DFT results

r2SCAN+rVV10 shifted to the HSE06 gap run on Cs3KCd2Cl8 [P-3m1] finished: refractive index at long wavelengths = 1.62, electronic permittivity = 2.63, refractive index at 589 nm = 1.64, birefringence at long wavelengths = 0.046, birefringence at 589 nm = 0.050, Abbe number = 43
r²SCAN run on Sr3CaGe2 [Ibam] finished: field gradient Vzz (Ca) = -0.70 ×10²¹ V/m², field gradient's asymmetry (Ca) = 0.41, quadrupole coupling size (Ca) = 0.686 MHz, highest NQR line (Ca) = 0.144 MHz, field gradient Vzz (Ge) = -1.46 ×10²¹ V/m², field gradient's asymmetry (Ge) = 0.31
r²SCAN run on Hf2MoAl [P4/mmm] finished: nearest neighbours (Hf–Al) = 2.89 Å, nearest neighbours (Hf–Mo) = 2.89 Å
r2SCAN+U run on CsTl2PuBr6 [P21/c] finished: nearest neighbours (Pu–Br) = 2.88 Å, nearest neighbours (Tl–Br) = 3.27 Å, nearest neighbours (Cs–Br) = 3.50 Å
HSE run on NaMnGe2Cl8 [P-1] finished: calculated band gap = 1.21 eV
r2SCAN+U run on Cs2Li2NiF6 [C2/m] finished: other spins edge below the valence band top = 0.13 eV, other spins edge above the conduction band bottom = 1.94 eV
r²SCAN run on Zr10RhSb5 [I422] finished: reflectance (450 nm) = 41 %, reflectance (550 nm) = 44 %, reflectance (633 nm) = 52 %, reflectance (650 nm) = 54 %
r²SCAN run on Na3Ce2PrS6 [C2/m] (remark: 4f levels left out) finished: calculated band gap = 0.75 eV